r2SCAN+rVV10 gives ZrOTe (space group P4/nmm) an enthalpy of formation of -2.41 eV/atom.